isolated F⁰–Hg⁰ atom pair, lowest electronic state found, relative to the separated-atom limit | scalar-relativistic PBE0 (remark: not checked against measurements) | interaction energy (2 Å apart): -1.473 eV
gas-phase dissociative ionization e⁻ + Al(NMe3) → Al⁺ + NMe3 + 2 e⁻ | r²SCAN-D4//ωB97X-D3(BJ) (remark: not checked against measurements) | thermochemical threshold energy at 0 K: 6.86 eV
wurtzite zinc(II) oxide (P6$_3$mc), complex of a Cu atom occupying a Zn lattice site and a N atom occupying an O lattice site (Cu$_{\mathrm{Zn}}$–N$_{\mathrm{O}}$), charge +2, spin 1, about Cs symmetry, nucleus: O with 1 Cu at 1.85 Å and 3 Zn at 1.96 to 2.00 Å, 2.99 Å from the atom with the most spin, mean of 2 alike | hybrid DFT (HSE06) | principal ¹⁷O hyperfine value (smallest in size): -4.45 MHz | principal ¹⁷O hyperfine value (middle in size): -4.62 MHz | principal ¹⁷O hyperfine value (largest in size): -24.6 MHz | core-polarization part of the isotropic ¹⁷O hyperfine coupling: 5.18 MHz
amorphous oxide of In and Zn in the atomic ratio 1:3, Zn atom (neighbours O at 1.93, 2.00, 2.03 and 2.08 Å; nearest metal Zn at 2.78 Å; 2.78 Å from the defect) at interstitial H (charge +1; as a hydroxyl; nearest metals Zn at 2.3 Å, In at 2.5 Å, Zn at 2.7 Å, Zn at 2.7 Å and Zn at 2.8 Å) | LAK on r²SCAN geometries (remark: such values missed their lab check; a learned potential made the glass; includes a lasting rearrangement of the glass) | quadrupole coupling C_Q of ⁶⁷Zn: -22.9 MHz | field-gradient asymmetry η: 0.32
alpha-quartz SiO2 (P3221), interstitial Cu, in its lowest form at each charge | DD-r²SCAN (remark: not checked against measurements) | lowest principal value of the elastic dipole (positive if it expands the crystal) (charge +1, Fermi level at the valence band top): 0.5 eV | middle principal value of the elastic dipole (positive if it expands the crystal) (charge +1, Fermi level at the valence band top): 0.9 eV | highest principal value of the elastic dipole (positive if it expands the crystal) (charge +1, Fermi level at the valence band top): 4.3 eV
amorphous HfO2 with 6.7 OH per nm², reaction O-H* + Hf(MeCp)2Me2 → O-Hf(MeCp)Me2* + MeCpH (Hf(MeCp)2Me2 = dimethylbis(methylcyclopentadienyl)hafnium) at a full inhibitor layer of (dimethylamino)trimethylsilane (bound by SiMe3(NMe2) + H* → SiC3H9* + C2H7N; 2.5 per nm²), less one molecule per cell,, 1.19 nm² cell, gas at 10 Pa | transition-state theory on optB88-vdW//r²SCAN+rVV10 (remark: not checked against measurements; one patch of a glass that a learned potential made; with estimated vibrations) | log10 of the net rate per site in s⁻¹, ignoring competing reactions (150 °C): -19.2 | log10 of the net rate per site in s⁻¹, ignoring competing reactions (250 °C): -15.7 | log10 of the net rate per site in s⁻¹, ignoring competing reactions (350 °C): -13.6
interstitial hydrogen in amorphous indium gallium oxide (In:Ga = 1:1), averaged across samples | HISS + transition-state theory with r²SCAN prefactors (remark: a learned potential made the glass; the activation energy is too high, to judge by measurements) | log10 of the defect's diffusivity in cm²/s (at 100 °C, Fermi level at the conduction band minimum, with trapping at charge -1): -21.9 | log10 of the defect's diffusivity in cm²/s (at 200 °C, Fermi level at the conduction band minimum, with trapping at charge -1): -17.5 | log10 of the defect's diffusivity in cm²/s (at 300 °C, Fermi level at the conduction band minimum, with trapping at charge -1): -14.6 | log10 of the defect's diffusivity in cm²/s (at 400 °C, Fermi level at the conduction band minimum, with trapping at charge -1): -12.5
interstitial O in amorphous InGaZnO$_4$ (cooling rate of 3 × 10¹² K/s) | HISS (remark: a learned potential made the glass; not checked against measurements, and a related check on crystals missed) | standard deviation over sites of the transition level (0/-2): 0.21 eV | standard deviation over sites of the transition level above valence band (0/-2): 0.19 eV
beta-silicon nitride, Fe atom occupying a Si lattice site (Fe$_{\mathrm{Si}}$), charge -2, spin 2, about Cs symmetry, nucleus: Si with 4 N at 1.65 to 1.75 Å, 2.99 Å from the atom with the most spin | PBEsol on HSE06 geometries (remark: the isotropic part lacks core polarization) | isotropic ²⁹Si hyperfine coupling a: -0.99 MHz | axial ²⁹Si hyperfine coupling b (A∥ = a + 2b): -0.54 MHz
V2N (P-31m), Ru migration by the vacancy mechanism, on V's site, paired with a vacancy of V | RPBE on r²SCAN geometries (remark: the same calculation in r2SCAN missed its lab check; a lower path may be missing) | activation energy of diffusion at a fixed vacancy concentration: 2.18 eV
amorphous mixed oxide of indium, gallium and zinc in the atomic proportions 4:2:3, O atom (bonded to 1 In and 2 Zn at 1.92 to 2.09 Å), quenched structure 3, no defects | r²SCAN with semicore states (remark: such values missed their lab check; a learned potential made the glass) | quadrupole coupling C_Q of ¹⁷O: 4.83 MHz
MFM capacitor at 0 V (ferroelectric: tetragonal P4mm KNbO$_3$ (001), both electrodes: Ag (001)), 16 cation planes from NbO$_2$ at the bottom to KO at the top, Ag (fcc) strained to the film's in-plane cell, sharp-interface monodomain model, P directed bottom to top after flipping spontaneously | TASK on r²SCAN+rVV10 geometries (remark: not checked against measurements; sensitive to the k-mesh; carriers spilled into the film in r2SCAN+rVV10, so barriers and fields reflect a pinned band edge, not the interface) | out-of-plane electric field in the film (negative if it opposes the polarization): 4.4 MV/cm
Mo (molybdenum) (Im-3m), free-standing [100] nanowire (d = 1.69 nm), 45 atoms per period | DFT (r2SCAN) | mean change in bond length on relaxing from the ideal cut: -1.3 % | largest distance between nuclei across the wire: 15.6 Å
amorphous mixed oxide of indium, gallium and zinc in the atomic proportions 1:1:4, O atom (bonded to 1 In, 1 Ga and 1 Zn; 3.98 Å from the defect) at an O vacancy (charge 0; the missing O was bonded to 2 In and 2 Zn; nearest metals In at 1.8 Å, In at 2.2 Å, Zn at 2.4 Å, Zn at 3.0 Å and Zn at 3.4 Å) | DFT (r2SCAN) (remark: such values missed their lab check; a learned potential made the glass; it may ionize in a larger cell) | quadrupole coupling C_Q of ¹⁷O: 5.03 MHz | field-gradient asymmetry η: 0.58
amorphous mixed oxide of indium, gallium and zinc in the atomic proportions 2:1:2, O atom (bonded to 2 Ga and 1 Zn; 3.07 Å from the defect) at an O vacancy holding two H (charge +2; as one H on metal and a hydroxyl; the missing O was bonded to 1 In, 1 Ga and 2 Zn; nearest metals Zn at 1.8 Å, Zn at 2.0 Å, Ga at 2.2 Å, In at 2.9 Å and Zn at 3.3 Å) | DFT (r2SCAN) (remark: such values missed their lab check; a learned potential made the glass) | quadrupole coupling C_Q of ¹⁷O: 5.37 MHz | field-gradient asymmetry η: 0.23
the gas-phase reaction GaMe2(NEtMe) → GaHMe2 + MeN=CHMe | ωB97M(2)//PBE0-D3(BJ) (remark: not checked against measurements) | reaction enthalpy at 298 K: 126.7 kJ/mol
amorphous In-Ga-Zn oxide (In:Ga:Zn = 5:1:3), O atom (bonded to 2 In and 2 Zn; 3.00 Å from the defect) at an O vacancy (charge +2; the missing O was bonded to 3 In and 1 Zn; nearest metals In at 2.3 Å, In at 2.3 Å, Zn at 2.6 Å, In at 2.6 Å and In at 3.7 Å) | DFT (r2SCAN) (remark: not checked against measurements; a learned potential made the glass; without the cell's charged background, about 0.2 eV higher per unit of positive charge; with the core hole its sign may differ) | initial-state O 1s binding-energy shift (relative to its element's mean in the defect-free film): 0.53 eV | initial-state O 1s binding-energy shift (relative to the same atom without the defect): 0.28 eV
rutile SnO2 (P42/mnm), C on O's site, charge -1, spin 1/2, about C2v symmetry, nucleus: Sn with 6 O at 1.99 to 2.08 Å, 4.72 Å from the atom with the most spin | r²SCAN on HSE06 geometries (remark: the isotropic part lacks core polarization) | isotropic ¹¹⁹Sn hyperfine coupling a: 52.8 MHz | axial ¹¹⁹Sn hyperfine coupling b (A∥ = a + 2b): 0.88 MHz
W on Hf's site in a stack of orthorhombic Hf0.5Zr0.5O2 between W(001) electrodes, interface 1, 1.7 Å from the electrode's outer plane, site bound to 6 O, 7.5×10¹³ /cm² | DFT (r2SCAN) (remark: one site in one model; the defect moves or rebonds away from this site; includes another atom's leaving its site; not checked against measurements) | formation energy at the electrode's Fermi level (against bcc W and hcp Hf): 2.61 eV
dissociative electron capture by gaseous HfOCl$_2$ to give HfCl$_2$ + O⁻ | CCSD(T)//ωB97X-D3(BJ) (remark: not checked against measurements; spin-contaminated) | thermochemical threshold energy at 0 K: 5.85 eV
one Ir atom on a free-standing octahedral (1T) TiS$_2$ monolayer missing one S atom from the upper face and a nearest S atom from the lower face | rev-vdW-DF2 on r²SCAN+rVV10 geometries (remark: not checked against measurements; the empty opening is metastable; assumes that the spin changes freely) | barrier to pass through the sheet from where it lands: 0.90 eV | barrier to pass through the sheet from its deepest site: 1.03 eV
decomposition of chemisorbed or physisorbed SiHI$_2$ to surface-bound SiHI and I on Ni/Si-terminated NiSi(111) | optB88-vdW//rev-vdW-DF2 (remark: not checked against measurements) | reaction energy (each species adsorbed separately): -0.68 eV
SiHCl$_2$ adsorbate on Mo$_3$Si(110), Si-terminated | rev-vdW-DF2 | net Bader charge on the adsorbate: -0.45 e | work function change on adsorption (one adsorbate per 1.35 nm²): 0.48 eV | highest harmonic wavenumber of the adsorbate: 1458 cm-1
O-precovered Ru(0001) (0.25 ML, hcp sites, 2×2), surface Ru atom (bonded to 9 Ru, and to O and C of the adsorbate; 1.2 Å below the adsorbate-free surface's top heavy atom; one of 2 alike) beside intact adsorbed RuCpEt(CO)2, surface coverage 0.99 nm⁻² | r²SCAN ΔSCF on r²SCAN+rVV10 geometries (remark: its lab check passed, but had no case like this; at best metastable, as a reacted form is lower) | core-level Ru 3d5/2 binding energy (from the Fermi level, calibrated to one measured line): 279.78 eV | core-level Ru 3d5/2 binding-energy shift (relative to the substrate's own line): -0.21 eV | initial-state part of the Ru 3d5/2 shift (relative to the substrate's own line): -0.17 eV | final-state (screening) part of the Ru 3d5/2 shift (relative to the substrate's own line): -0.04 eV
gaseous Ir(OMe)⁻, doublet, anion of: methoxoiridium | ωB97X-D3(BJ) (remark: a ground state's spin is unsure) | Ir-O distance: 1.945 Å
In1 La1 Ni2 (Pmma), at the r2SCAN equilibrium geometry, lattice constants ordered b < a < c | DFT-PBEsol | ballistic conductance per area (across the (001) plane): 0.368 ×10¹⁵ S/m² | ballistic conductance per area (across the (100) plane): 0.453 ×10¹⁵ S/m² | ballistic conductance per area (across the (010) plane): 0.435 ×10¹⁵ S/m² | ballistic conductance per area (across the (110) plane): 0.448 ×10¹⁵ S/m² | ballistic conductance per area (across the (101) plane): 0.408 ×10¹⁵ S/m² | ballistic conductance per area (across the (011) plane): 0.442 ×10¹⁵ S/m²
m-zirconium dioxide, Ru interstitial (Ru$_{\mathrm{i}}$) | DD-RSH-CAM (remark: a lower state may be missing; less sure for a partly filled d or f shell; an unsure finite-size correction; the carriers may be the host's own; a charge may not be stable; this method missed its lab check) | transition level above valence band (+5/+4): 0.77 eV | transition level below conduction band (+5/+4): 5.51 eV
Ir (Fm-3m), free-standing 1.11 nm thick (111) film, 5 atomic layers, with 7.8 H atoms/nm² adsorbed in an ordered layer on the top face, 300 K, current along [1-21] | PBEsol on rescaled r²SCAN geometries (remark: not checked against measurements) | ballistic conductance per width (Fermi level shifted by -0.2 eV): 22.3 G₀/nm | ballistic conductance per width (Fermi level shifted by -0.1 eV): 22.8 G₀/nm | ballistic conductance per width (Fermi level shifted by +0.1 eV): 20.2 G₀/nm | ballistic conductance per width (Fermi level shifted by +0.2 eV): 21.0 G₀/nm
single Bi atom on suspended single-layer 1T-SnS$_2$ with one V_S in the top face, landing site for approach from below | r²SCAN+rVV10 (remark: this method missed its lab check) | height above the sheet's mid-plane: -2.95 Å
Cl⁻ formation from gaseous PCl$_4$ by electron-induced ion-pair dissociation, leaving PCl$_3$⁺ | ωB97M-V//ωB97X-D3(BJ) (remark: not checked against measurements) | thermochemical threshold energy at 0 K: 7.11 eV
[ReO$_3$Cl(OH)(H$_2$O)]− in water, distorted octahedral coordination, spin singlet | B3LYP-D4/C-PCM with no outer waters | highest harmonic wavenumber: 3817 cm-1
C$_2$H$_3$⁻ formation by dissociative electron capture in gaseous GeH$_3$(vinyl) with loss of neutral GeH$_3$ | ωB97M-V//ωB97X-D3(BJ) (remark: not checked against measurements) | thermochemical threshold energy at 0 K: 2.92 eV